Calculated properties

Within r2SCAN, MgCdTeSe (Cm, No. 8) (superlattice with a 4 + 4 repeat) is found to have a ΔH_f of -0.83 eV atom⁻¹. Within PET-OMat-S (machine-learned potential), FeRuNi2Au4 (P4mm, No. 99) (superlattice with a 1 + 1 repeat) is found to have a bulk modulus of 156 GPa.